Calculated properties

An In atom (bonded to 5 O; to 6 O without the defect; 2.50 Å from the defect) at an O vacancy holding two H (charge +2; as one H on metal and a hydroxyl; the missing O was bonded to 1 In, 1 Ga and 1 Zn; nearest metals Zn at 1.9 Å, Ga at 2.0 Å, In at 2.5 Å, Ga at 2.7 Å and Ga at 3.1 Å) in amorphous-phase InGaZnO4 was studied in DFT-r2SCAN (remark: such values missed their lab check, which had only other elements; a learned potential made the glass), where its quadrupole coupling C_Q of ¹¹⁵In equals 247 MHz and its field-gradient asymmetry η equals 0.25.